K2ZnSb(SH)S3 (P-1) / r²SCAN / K 3p PDOS per atom integrated over occupied states: 6.0 / K 3p-band center vs. VBM (occupied states): -12.98 eV / Zn 3d PDOS per atom integrated over occupied states: 10 / Zn 3d-band center vs. VBM (occupied states): -5.71 eV / Sb 5s PDOS per atom integrated over occupied states: 1.7 / Sb 5s-band center vs. VBM (occupied states): -8.07 eV
Ge4IrLa2Zn3 (P-4m2) / r²SCAN / La 5d PDOS per atom integrated over occupied states: 2.3 / centre of gravity of the occupied La 5d states with respect to the Fermi energy: -2.79 eV / La 4f PDOS per atom integrated over occupied states: 0.2 / centre of gravity of the occupied La 4f states with respect to the Fermi energy: -1.73 eV / Ir 5d PDOS per atom integrated over occupied states: 8.2 / centre of gravity of the occupied Ir 5d states with respect to the Fermi energy: -2.54 eV
Cu2O5Ru (C2/m) / r2SCAN+U / Cu 3d PDOS per atom integrated over occupied states: 9.2 / Cu 3d-band center vs. VBM (occupied states): -4.08 eV / Ru 4d PDOS per atom integrated over occupied states: 5.5 / Ru 4d-band center vs. VBM (occupied states): -5.77 eV / O 2p PDOS per atom integrated over occupied states: 4.9 / O 2p-band center vs. VBM (occupied states): -4.28 eV
Ca2O6SbSn (P21/m) / r²SCAN / Sb 5p PDOS per atom integrated over occupied states: 1.2 / centre of gravity of the occupied Sb 5p states with respect to the Fermi energy: -7.30 eV / O 2p PDOS per atom integrated over occupied states: 5.1 / centre of gravity of the occupied O 2p states with respect to the Fermi energy: -5.04 eV
Tutton salt Tl2Zn(SO4)2·6H2O / r²SCAN / H 1s PDOS per atom integrated over occupied states: 0.4 / H 1s-band center vs. VBM (occupied states): -7.09 eV / S 3p PDOS per atom integrated over occupied states: 1.2 / S 3p-band center vs. VBM (occupied states): -5.86 eV / O 2p PDOS per atom integrated over occupied states: 5.0 / O 2p-band center vs. VBM (occupied states): -3.25 eV
Rh2Sb (Fm-3m) / r²SCAN / Rh 4d PDOS per atom integrated over occupied states: 8.5 / centre of gravity of the occupied Rh 4d states with respect to the Fermi energy: -2.29 eV / Sb 5s PDOS per atom integrated over occupied states: 1.5 / centre of gravity of the occupied Sb 5s states with respect to the Fermi energy: -10.54 eV / Sb 5p PDOS per atom integrated over occupied states: 3.1 / centre of gravity of the occupied Sb 5p states with respect to the Fermi energy: -4.48 eV
germanium(II) oxide (GeO) (Pmn21) / r2SCAN+rVV10 / Ge 4s PDOS per atom integrated over occupied states: 1.4 / Ge 4s-band center vs. VBM (occupied states): -6.09 eV / Ge 4p PDOS per atom integrated over occupied states: 1.4 / Ge 4p-band center vs. VBM (occupied states): -4.33 eV / O 2p PDOS per atom integrated over occupied states: 4.9 / O 2p-band center vs. VBM (occupied states): -5.38 eV
Ag2Pd(NO2)4 (P21/c) / r²SCAN / Ag 4d PDOS per atom integrated over occupied states: 9.9 / Ag 4d-band center vs. VBM (occupied states): -1.48 eV / Pd 4d PDOS per atom integrated over occupied states: 8.8 / Pd 4d-band center vs. VBM (occupied states): -2.37 eV / N 2p PDOS per atom integrated over occupied states: 2.5 / N 2p-band center vs. VBM (occupied states): -7.78 eV
Al2AuSc2 (P4/mbm) / r²SCAN / Sc 3d PDOS per atom integrated over occupied states: 1.8 / centre of gravity of the occupied Sc 3d states with respect to the Fermi energy: -1.32 eV / Au 5d PDOS per atom integrated over occupied states: 9.5 / centre of gravity of the occupied Au 5d states with respect to the Fermi energy: -5.22 eV / Al 3p PDOS per atom integrated over occupied states: 2.6 / centre of gravity of the occupied Al 3p states with respect to the Fermi energy: -2.55 eV
HLiO10P3V (P2/c) / r2SCAN+U / V 3d PDOS per atom integrated over occupied states: 3.0 / V 3d-band center vs. VBM (occupied states): -2.18 eV / H 1s PDOS per atom integrated over occupied states: 0.4 / H 1s-band center vs. VBM (occupied states): -9.12 eV / P 3p PDOS per atom integrated over occupied states: 1.0 / P 3p-band center vs. VBM (occupied states): -6.90 eV
MnSe5Ta2 (Cmcm) / r2SCAN+rVV10 / Mn 3d PDOS per atom integrated over occupied states: 5.5 / centre of gravity of the occupied Mn 3d states with respect to the Fermi energy: -3.04 eV / Ta 5d PDOS per atom integrated over occupied states: 3.9 / Se 4p PDOS per atom integrated over occupied states: 4.4 / centre of gravity of the occupied Se 4p states with respect to the Fermi energy: -3.65 eV
IrNb2Ti2 (I4/mmm) / r²SCAN / Ti 3d PDOS per atom integrated over occupied states: 2.8 / centre of gravity of the occupied Ti 3d states with respect to the Fermi energy: -1.87 eV / Nb 4d PDOS per atom integrated over occupied states: 4.4 / centre of gravity of the occupied Nb 4d states with respect to the Fermi energy: -1.70 eV / Ir 5d PDOS per atom integrated over occupied states: 8.0 / centre of gravity of the occupied Ir 5d states with respect to the Fermi energy: -3.48 eV
Al6Pd5Pt (Immm) / r²SCAN / Pd 4d PDOS per atom integrated over occupied states: 9.4 / centre of gravity of the occupied Pd 4d states with respect to the Fermi energy: -4.13 eV / Pt 5d PDOS per atom integrated over occupied states: 9.1 / centre of gravity of the occupied Pt 5d states with respect to the Fermi energy: -4.42 eV / Al 3p PDOS per atom integrated over occupied states: 2.2 / centre of gravity of the occupied Al 3p states with respect to the Fermi energy: -4.51 eV
Y2O2Se (I4/mmm) / r²SCAN / Y 4d PDOS per atom integrated over occupied states: 1.3 / Y 4d-band center vs. VBM (occupied states): -3.40 eV / O 2p PDOS per atom integrated over occupied states: 4.9 / O 2p-band center vs. VBM (occupied states): -3.24 eV / Se 4p PDOS per atom integrated over occupied states: 4.9 / Se 4p-band center vs. VBM (occupied states): -1.50 eV
C16H30Al2N2O2 (P-1) / r2SCAN+rVV10 / C 2p PDOS per atom integrated over occupied states: 3.0 / C 2p-band center vs. VBM (occupied states): -4.58 eV / O 2p PDOS per atom integrated over occupied states: 4.8 / O 2p-band center vs. VBM (occupied states): -4.48 eV
Gd5Sn4 (Pnma) / r²SCAN / Sn 5p PDOS per atom integrated over occupied states: 3.0 / centre of gravity of the occupied Sn 5p states with respect to the Fermi energy: -1.99 eV
BaCuS3Ti (Cmcm) / r²SCAN / S 3p PDOS per atom integrated over occupied states: 5.1 / S 3p-band center vs. VBM (occupied states): -3.79 eV
F7PbTa (P21/m) / r²SCAN / F 2p PDOS per atom integrated over occupied states: 5.5 / F 2p-band center vs. VBM (occupied states): -2.37 eV
C4H10CaN2O5 (P-1) / r2SCAN+rVV10 / C 2p PDOS per atom integrated over occupied states: 2.2 / C 2p-band center vs. VBM (occupied states): -5.21 eV / O 2p PDOS per atom integrated over occupied states: 4.8 / O 2p-band center vs. VBM (occupied states): -3.06 eV / N 2p PDOS per atom integrated over occupied states: 4.0 / N 2p-band center vs. VBM (occupied states): -3.90 eV
Al9MgSc2 (P4/mmm) / r²SCAN / Sc 3d PDOS per atom integrated over occupied states: 2.2 / centre of gravity of the occupied Sc 3d states with respect to the Fermi energy: -2.17 eV / Al 3p PDOS per atom integrated over occupied states: 2.3 / centre of gravity of the occupied Al 3p states with respect to the Fermi energy: -3.77 eV
F7MnTlZr (Cmcm) / r2SCAN+U / Zr 4d PDOS per atom integrated over occupied states: 1.5 / Zr 4d-band center vs. VBM (occupied states): -4.98 eV / F 2p PDOS per atom integrated over occupied states: 5.6 / F 2p-band center vs. VBM (occupied states): -3.88 eV
Rb4Ce3ThS8 (R-3m) / r2SCAN+rVV10 / Th 5f PDOS per atom integrated over occupied states: 0.6 / centre of gravity of the occupied Th 5f states with respect to the Fermi energy: -3.76 eV / S 3p PDOS per atom integrated over occupied states: 4.8 / centre of gravity of the occupied S 3p states with respect to the Fermi energy: -4.14 eV
B6CeMn2 (Immm) / r²SCAN / B 2p PDOS per atom integrated over occupied states: 2.5 / centre of gravity of the occupied B 2p states with respect to the Fermi energy: -4.89 eV
C22H16N2O (P1) / r2SCAN+rVV10 / C 2p PDOS per atom integrated over occupied states: 2.8 / C 2p-band center vs. VBM (occupied states): -5.16 eV / H 1s PDOS per atom integrated over occupied states: 0.7 / H 1s-band center vs. VBM (occupied states): -6.13 eV / O 2p PDOS per atom integrated over occupied states: 4.6 / O 2p-band center vs. VBM (occupied states): -3.70 eV
C18H24CuN2O12 (P-1) / r2SCAN+rVV10 / N 2p PDOS per atom integrated over occupied states: 3.1 / N 2p-band center vs. VBM (occupied states): -6.62 eV / H 1s PDOS per atom integrated over occupied states: 0.5 / H 1s-band center vs. VBM (occupied states): -6.57 eV / Cu 3d PDOS per atom integrated over occupied states: 9.2 / Cu 3d-band center vs. VBM (occupied states): -1.76 eV
CdO6Pb2Pu (C2/m) / r2SCAN+U / Pu 6d PDOS per atom integrated over occupied states: 1.7 / Pu 6d-band center vs. VBM (occupied states): -4.13 eV / Pu 5f PDOS per atom integrated over occupied states: 4.7 / Pu 5f-band center vs. VBM (occupied states): -1.89 eV / O 2p PDOS per atom integrated over occupied states: 4.7 / O 2p-band center vs. VBM (occupied states): -2.41 eV
C17H18N2OS (P-1) / r2SCAN+rVV10 / C 2p PDOS per atom integrated over occupied states: 2.8 / C 2p-band center vs. VBM (occupied states): -4.68 eV / H 1s PDOS per atom integrated over occupied states: 0.7 / H 1s-band center vs. VBM (occupied states): -5.37 eV / O 2p PDOS per atom integrated over occupied states: 4.6 / O 2p-band center vs. VBM (occupied states): -3.82 eV
AsBa5Ge2 (I4/mcm) / r²SCAN / Ba 5p PDOS per atom integrated over occupied states: 6.0 / centre of gravity of the occupied Ba 5p states with respect to the Fermi energy: -14.45 eV / Ge 4s PDOS per atom integrated over occupied states: 1.7 / centre of gravity of the occupied Ge 4s states with respect to the Fermi energy: -7.77 eV / Ge 4p PDOS per atom integrated over occupied states: 4.0 / centre of gravity of the occupied Ge 4p states with respect to the Fermi energy: -1.59 eV
Cu2Ga2HfPd2Zr (P-4m2) / r²SCAN / Hf 5d PDOS per atom integrated over occupied states: 3.1 / centre of gravity of the occupied Hf 5d states with respect to the Fermi energy: -2.84 eV / Zr 4d PDOS per atom integrated over occupied states: 3.1 / centre of gravity of the occupied Zr 4d states with respect to the Fermi energy: -2.57 eV / Pd 4d PDOS per atom integrated over occupied states: 9.2 / centre of gravity of the occupied Pd 4d states with respect to the Fermi energy: -3.85 eV
Cu4AgZn5 (P4/mmm) / r²SCAN / Cu 3d PDOS per atom integrated over occupied states: 9.8 / centre of gravity of the occupied Cu 3d states with respect to the Fermi energy: -3.42 eV / Ag 4d PDOS per atom integrated over occupied states: 9.9 / centre of gravity of the occupied Ag 4d states with respect to the Fermi energy: -5.38 eV / Zn 3d PDOS per atom integrated over occupied states: 10 / centre of gravity of the occupied Zn 3d states with respect to the Fermi energy: -7.76 eV
Ag3GaY2 (Pmm2) / r²SCAN / Y 4d PDOS per atom integrated over occupied states: 2.1 / centre of gravity of the occupied Y 4d states with respect to the Fermi energy: -2.17 eV / Ag 4d PDOS per atom integrated over occupied states: 9.7 / centre of gravity of the occupied Ag 4d states with respect to the Fermi energy: -5.16 eV / Ga 4s PDOS per atom integrated over occupied states: 1.3 / centre of gravity of the occupied Ga 4s states with respect to the Fermi energy: -6.44 eV
GaHfRhRu (F-43m) / r²SCAN / Ga 4s PDOS per atom integrated over occupied states: 1.1 / centre of gravity of the occupied Ga 4s states with respect to the Fermi energy: -7.61 eV / Ga 4p PDOS per atom integrated over occupied states: 2.2 / centre of gravity of the occupied Ga 4p states with respect to the Fermi energy: -3.98 eV